First-principles data

orthorhombic Se2V (Pbca) by r²SCAN → density of electronic states g(E) within roughly 0.4 eV on either side of the Fermi level 0.568 states/eV per atom, DOS spin polarization near EF 59.14 %, maximum local spin moment 1.680 μ_B
hexagonal GaInO7Zn4 (P6_3/mmc), -3.6% biaxial strain in the (11-20) plane, other dimensions held by PBEsol (remark: without LO-TO splitting) → highest Γ-point phonon frequency 694 cm⁻¹